{"formula": "triclinic Pb5Ti5O14", "sg": "P1, #1", "xc": "r2SCAN+U", "elastic constant (C45) [GPa]": -9.4, "elastic constant (C46) [GPa]": 3.1, "elastic constant (C56) [GPa]": 18.2}
{"formula": "trigonal Ti3Pd4Sn2", "sg": "P-3m1, #164", "xc": "r²SCAN", "elastic constant (C11) [GPa]": 236, "elastic constant (C12) [GPa]": 125, "elastic constant (C13) [GPa]": 99.3, "elastic constant (C33) [GPa]": 243, "elastic constant (C44) [GPa]": 28.6, "elastic constant (C14) [GPa]": -39.1}
{"formula": "Ba5O(PO4)3", "sg": "P63/m", "xc": "r²SCAN", "elastic constant (C11) [GPa]": 103, "elastic constant (C12) [GPa]": 49.6, "elastic constant (C13) [GPa]": 47.9, "elastic constant (C33) [GPa]": 122, "elastic constant (C44) [GPa]": 28.2}
{"formula": "triclinic Li2Sr8B20O36(B2O5)(OH)2", "sg": "P-1, #2", "xc": "r²SCAN", "elastic constant (C24) [GPa]": -3.2, "elastic constant (C25) [GPa]": -3.0, "elastic constant (C26) [GPa]": -0.9, "elastic constant (C34) [GPa]": -4.2, "elastic constant (C35) [GPa]": 7.4, "elastic constant (C36) [GPa]": 4.1}
{"formula": "tetragonal LaIr2Si2", "sg": "I4/mmm, #139", "xc": "r²SCAN", "elastic constant (C11) [GPa]": 321, "elastic constant (C12) [GPa]": 129, "elastic constant (C13) [GPa]": 90.1, "elastic constant (C33) [GPa]": 196, "elastic constant (C44) [GPa]": 117, "elastic constant (C66) [GPa]": 148}
{"formula": "monoclinic Mg16AgAl12", "sg": "Cm, #8", "xc": "r²SCAN", "elastic constant (C11) [GPa]": 106, "elastic constant (C12) [GPa]": 30.5, "elastic constant (C13) [GPa]": 28.3, "elastic constant (C22) [GPa]": 89.3, "elastic constant (C23) [GPa]": 46.6, "elastic constant (C33) [GPa]": 87.7}
{"formula": "tetragonal Zn5In2S8", "sg": "I-4m2, #119", "xc": "r²SCAN", "elastic constant (C11) [GPa]": 105, "elastic constant (C12) [GPa]": 24.4, "elastic constant (C13) [GPa]": 48.0, "elastic constant (C33) [GPa]": 83.1, "elastic constant (C44) [GPa]": 40.1, "elastic constant (C66) [GPa]": 16.8}
{"formula": "ScAl3N4", "sg": "Cm", "xc": "r²SCAN", "elastic constant (C11) [GPa]": 296, "elastic constant (C12) [GPa]": 121, "elastic constant (C13) [GPa]": 120, "elastic constant (C22) [GPa]": 340, "elastic constant (C23) [GPa]": 125, "elastic constant (C33) [GPa]": 330}
{"formula": "orthorhombic Ba3ThSe7", "sg": "Imm2, #44", "xc": "r2SCAN+rVV10", "elastic constant (C44) [GPa]": 20.9, "elastic constant (C55) [GPa]": 19.1, "elastic constant (C66) [GPa]": 16.2}
{"formula": "monoclinic Ti6C3O2N", "sg": "C2/m, #12", "xc": "r²SCAN", "elastic constant (C46) [GPa]": 9.0}
{"formula": "monoclinic Ca3Y2TaN6", "sg": "C2/m, #12", "xc": "r²SCAN", "elastic constant (C46) [GPa]": -1.5}
{"formula": "monoclinic Y6AsP2S3", "sg": "C2/m, #12", "xc": "r²SCAN", "elastic constant (C44) [GPa]": 91.5, "elastic constant (C55) [GPa]": 51.8, "elastic constant (C66) [GPa]": 49.0, "elastic constant (C15) [GPa]": 20.6, "elastic constant (C25) [GPa]": -9.9, "elastic constant (C35) [GPa]": -6.5}
{"formula": "hexagonal ZrS2 (zirconium disulphide)", "sg": "P63mc, #186", "xc": "r2SCAN+rVV10", "elastic constant (C11) [GPa]": 140, "elastic constant (C12) [GPa]": 29.1, "elastic constant (C13) [GPa]": 9.4, "elastic constant (C33) [GPa]": 34.0, "elastic constant (C44) [GPa]": 6.6}
{"formula": "triclinic Cu3(P2O7)2", "sg": "P-1, #2", "xc": "r²SCAN", "elastic constant (C44) [GPa]": 43.3, "elastic constant (C55) [GPa]": 50.5, "elastic constant (C66) [GPa]": 31.2, "elastic constant (C14) [GPa]": -0.6, "elastic constant (C15) [GPa]": -27.4, "elastic constant (C16) [GPa]": -3.8}
{"formula": "orthorhombic SrPdZn2", "sg": "Cmcm, #63", "xc": "r²SCAN", "elastic constant (C11) [GPa]": 89.2, "elastic constant (C12) [GPa]": 27.7, "elastic constant (C13) [GPa]": 53.3, "elastic constant (C22) [GPa]": 65.5, "elastic constant (C23) [GPa]": 21.8, "elastic constant (C33) [GPa]": 72.8}
{"formula": "tetragonal BaSr2Al", "sg": "P4mm, #99", "xc": "r²SCAN", "elastic constant (C11) [GPa]": 33.0, "elastic constant (C12) [GPa]": 5.3, "elastic constant (C13) [GPa]": 10.0, "elastic constant (C33) [GPa]": 27.4, "elastic constant (C44) [GPa]": 11.8, "elastic constant (C66) [GPa]": 13.0}
{"formula": "montebrasite (LiAl(PO4)(OH))", "xc": "r²SCAN", "elastic constant (C44) [GPa]": 92.5, "elastic constant (C55) [GPa]": 81.5, "elastic constant (C66) [GPa]": 66.6, "elastic constant (C14) [GPa]": -0.3, "elastic constant (C15) [GPa]": 3.7, "elastic constant (C16) [GPa]": -4.1}
{"formula": "hexagonal YPdSn", "sg": "P-62m, #189", "xc": "r²SCAN", "elastic constant (C11) [GPa]": 169, "elastic constant (C12) [GPa]": 64.8, "elastic constant (C13) [GPa]": 80.1, "elastic constant (C33) [GPa]": 137, "elastic constant (C44) [GPa]": 58.1}
{"formula": "orthorhombic HfPTe", "sg": "Immm, #71", "xc": "r²SCAN", "elastic constant (C11) [GPa]": 170, "elastic constant (C12) [GPa]": 27.7, "elastic constant (C13) [GPa]": 65.2, "elastic constant (C22) [GPa]": 116, "elastic constant (C23) [GPa]": 52.6, "elastic constant (C33) [GPa]": 156}
{"formula": "monoclinic MnNi4Sb", "sg": "C2/m, #12", "xc": "r²SCAN", "elastic constant (C46) [GPa]": -5.5}
{"formula": "tetragonal Rb2TeBr6", "sg": "I4/m", "xc": "r2SCAN+rVV10", "elastic constant (C11) [GPa]": 28.7, "elastic constant (C12) [GPa]": 6.5, "elastic constant (C13) [GPa]": 13.8, "elastic constant (C33) [GPa]": 21.1, "elastic constant (C44) [GPa]": 6.0, "elastic constant (C66) [GPa]": 4.1}
{"formula": "triclinic C32H26Mn2N4O10", "sg": "P-1, #2", "xc": "r2SCAN+rVV10", "elastic constant (C24) [GPa]": 1.1, "elastic constant (C25) [GPa]": -3.7, "elastic constant (C26) [GPa]": -7.0, "elastic constant (C34) [GPa]": 0.2, "elastic constant (C35) [GPa]": -2.7, "elastic constant (C36) [GPa]": 0.0}
{"formula": "ZrTiS4", "sg": "C2/m", "xc": "r2SCAN+rVV10", "elastic constant (C11) [GPa]": 43.1, "elastic constant (C12) [GPa]": 11.2, "elastic constant (C13) [GPa]": 32.0, "elastic constant (C22) [GPa]": 148, "elastic constant (C23) [GPa]": 27.9, "elastic constant (C33) [GPa]": 101}
{"formula": "monoclinic Sr3GaIrO7", "sg": "Cm, #8", "xc": "r²SCAN", "elastic constant (C44) [GPa]": 79.0, "elastic constant (C55) [GPa]": 60.4, "elastic constant (C66) [GPa]": 65.5, "elastic constant (C15) [GPa]": -9.9, "elastic constant (C25) [GPa]": -0.9, "elastic constant (C35) [GPa]": -9.5}